Task: estimate the HSE12 result for InB$_3$AsPSb$_2$ (P1, #1).
Answer: hole effective mass (harmonic mean over directions) 0.201 m_e and formation energy referenced to the C2 phases of InB$_3$P$_2$Sb$_2$ and InB$_3$As$_2$Sb$_2$ 1.028 meV per atom

Q: What does r2SCAN meta-GGA give for CsMgAgTe$_2$ (I$\bar{4}$m2, #119)?
A: The hole effective mass (harmonic mean over directions) is 0.530 m_e.

Q: What does DFT-LDA give for CaCdH$_2$O$_2$F$_2$ (Pm, #6) (remark: doubtful)?
A: The hole effective mass (harmonic mean over directions) is 2.129 m_e.

Task: estimate the HSE06 hybrid DFT result for Zn$_2$PbO$_4$ (Fd$\bar{3}$m, #227) (remark: doubtful).
Answer: hole effective mass (harmonic mean over directions) 1.813 m_e

Q: What does OFR2 give for GaAlB$_2$P$_4$ (Amm2, #38)?
A: The hole effective mass (harmonic mean over directions) is 0.284 m_e.

Q: What does N12 give for RbKNaTaSe$_4$ (I$\bar{4}$, #82)?
A: The hole effective mass (harmonic mean over directions) is 1.495 m_e and the ω$_{max}$(Γ) of the simulation cell is 271.2 1/cm.

Task: estimate the r2SCAN meta-GGA result for CsIrO$_2$ (P$\bar{3}$m1, #164) (remark: doubtful).
Answer: hole effective mass (harmonic mean over directions) 1.528 m_e

Q: What does DFT (PBEsol) give for Rb4ClBr3 (Pm-3m)?
A: The hole effective mass (harmonic mean over directions) is 1.367 m_e, the G$_{Hill}$ is 7.24 GPa, the VRH-averaged elastic modulus E is 18.60 GPa, the elastic stiffness constant C$_{11}$ is 34.44 GPa and the elastic stiffness constant C$_{12}$ is 4.40 GPa.